Calculated properties

| compound | symmetry | case | functional | remark | result |
|---|---|---|---|---|---|
| F⁻-induced Ga–N bond scission in the GaN model cluster GaF2(H2O)-NHGa(OH)2(H2O) in water | - | 3 added explicit waters, c(etchant) = 1 mol/L, via initial addition of the new group to the metal | ωB97M-V/SMD//B3LYP-D4 | this method missed its lab check; the metal has fewer neighbors than in many solids, so may react far more easily than its film; the metal may hold too few waters; ωB97M-V's barriers on metals are below measured ones; forms with a further bridge, which can be much lower, were left out | gas-phase electronic energy component of the Gibbs free energy of activation at 25 °C -19.0 kJ/mol; continuum solvation term of the activation Gibbs energy ΔG‡ at 25 °C 91.9 kJ/mol; zero-point energy contribution to the Gibbs free energy of activation at 25 °C -8.5 kJ/mol; thermal correction to ΔH‡ at 25 °C (ZPE not included) 1.1 kJ/mol; −TΔ‡S (25 °C) -4.9 kJ/mol |
| the reaction SiH3N(CH3)2* → SiH2N(CH3)2* + H* on Si-terminated tetragonal MoSi2(112) precovered with 14.5 F per nm² | - | 1.24 nm² cell | r2SCAN+rVV10//rev-vdW-DF2 | the same calculation in rev-vdW-DF2 missed its lab check on clean surfaces' barriers; the layer has a lower arrangement that the search missed; the barrier may be too high, as the path starts above the reactants' lowest state; the surface itself rearranges; the layer rearranges into a higher form than its reference, and a lower one may exist; may include a further rebuilding of the surface | transition-state energy referenced to the vapor-phase reactant 0.37 eV; ΔΔE_TS (covered − clean, each vs. gas phase) 1.27 eV |
| amorphous In-Ga-Zn-O (In:Ga:Zn = 2:1:2) | - | In atom (bonded to 4 O; 3.92 Å from the defect) at interstitial H (charge +1; as a hydroxyl; nearest metals Zn at 2.5 Å, In at 2.6 Å, In at 2.7 Å, Zn at 2.9 Å and In at 3.1 Å) | r2SCAN | such values missed their lab check, which had only other elements; a learned potential made the glass | QCC C_Q for In-115 -161 MHz; ηQ 0.78 |
| the gas-phase ligand exchange WO(CH3)Cl3 + Al(CH3)3 → WO(CH3)2Cl2 + Al(CH3)2Cl | - | - | PBE0-D3(BJ)//ωB97X-D3(BJ) | not checked against measurements | enthalpy of reaction at 298 K -56.5 kJ/mol |
| tantalum nitride (TaN) | P-62m, #189 | Li diffusing interstitially | RPBE on r2SCAN geometries | not checked against measurements | migration barrier Em (∥ [001]) 0.96 eV; migration barrier in all three dimensions 1.97 eV |
| Sn_Ga point defect close to the interface of amorphous Al2O3 on amorphous InGa3Zn2O8 | - | distance to interface 1 = 1.1 Å, in a-InGa3Zn2O8, O coordination number 4 | HISS | one site in one model; shallow levels aren't counted | lowest-formation-energy charge state across the whole amorphous InGa3Zn2O8 band gap 1 e |
| gaseous GaClBr | - | name: bromochlorogallium | G0W0@ωB97X-D3(BJ)//ωB97X-D3(BJ) | not checked against measurements | EB of occupied level 7 (numbered from the HOMO, degenerate levels grouped) 14.8 eV; EB of occupied level 8 (numbered from the HOMO, degenerate levels grouped) 15.4 eV; EB of occupied level 9 (numbered from the HOMO, degenerate levels grouped) 23.9 eV; EB of occupied level 10 (numbered from the HOMO, degenerate levels grouped) 24.3 eV; EB of occupied level 11 (numbered from the HOMO, degenerate levels grouped) 24.8 eV; EB of occupied level 12 (numbered from the HOMO, degenerate levels grouped) 25.1 eV |
| WZ AlN(0001) between (0001)-oriented ruthenium plates with no voltage across them | - | 8 cation planes thick, hcp Ru strained to fit the film, abrupt single-domain model, with 1/3 H added for each outermost cation at its top interface | RPBE on r2SCAN+rVV10 geometries | not checked against measurements; sensitive to the k-mesh | interface-averaged electron Schottky barrier in the up-polarized state minus that in the down-polarized state -0.10 eV |
| Mn on Al sites at the coincidence-matched interface of bilayer graphene with NiAl(110) | - | one solute atom per 1.04 nm², matched at 9:20 surface cells, rotated by 30°, graphene strained by 0.8% and -1.2% | rev-vdW-DF2 | the same calculation in r2SCAN missed its lab check; an idealized interface, with no sites tried inside the graphene | Rice-Wang change in cleavage work per impurity atom (negative when embrittling), impurity left on the NiAl side of the cleaved interface 0.00 eV |
| diamond(100)-(2×1), with one H on each dimer atom | - | etch step (*C)2(*CH)CH + Br(g) → (*C)2(*CH)C• + HBr(g) (Br• taking H), 1.01 nm² cell | r2SCAN+rVV10 | the gas has taken charge in one state, which semilocal DFT tends to put too low; without the halogen atom's spin-orbit coupling | ZPE correction to the adsorption energy before reaction -0.02 eV |
| single B atom inserted into amorphous Ta4N5 | - | in one cell, at the highest saddle of the easiest endless path, with nearby atoms N 1.44, N 1.46, Ta 2.36, Ta 2.39, Ta 2.41, Ta 2.62, Ta 2.77 Å away, without zero-point energy | r2SCAN | not checked against measurements; the chain of hops may not join up in DFT; for H in metallic glasses such barriers are mostly above the measured ones; a learned potential made the glass | activation energy for B permeation per atom, with respect to α-rhombohedral B 2.87 eV |
| interface model of monoclinic HfO2(001) on a-SiO2 | - | Si atom (bonded to 3 O at 1.60 to 1.64 Å and 1 N at 1.85 Å; bonded to the added N; 1.3 Å into the amorphous SiO2 from the interface) at an O vacancy with added N (charge +3; 0.6 Å into the amorphous SiO2 from the interface) in a stack | HSE06 | one small model of the interface; includes a wider rearrangement of the stack; atoms move off their sites; the atoms were relaxed in a higher electronic state | q_IAO(Si) in the ground state 1.72 e |